Simulation summary

Boltzmann equation in r2SCAN gives ZnGa2GeN4 (I-4) (temperature: 300, grain: 20) a mean κ_lat at T = 300 K obtained by solving the phonon Boltzmann equation with r2SCAN force constants of 87.28 W m⁻¹ K⁻¹, a r2SCAN BTE phonon thermal conductivity κph in the direction of poorest heat conduction at 300 K of 85.87 W m⁻¹ K⁻¹, a κph anisotropy ratio (max/min, 300 K, r2SCAN-BTE) of 1.02, an average frequency-normalised phonon linewidth at 300 K (Boltzmann transport, r2SCAN) of 0.32 %, a coherence fraction κC/(κP + κC) at 300 K from r2SCAN BTE calculations of 0.14 % and a r²SCAN κl,avg at T = 300 K and grain size d = 20 nm of 10.8 W m⁻¹ K⁻¹.

r2SCAN predicts that MgCo2O4 (Cmcm) has a bulk modulus K of 228 GPa.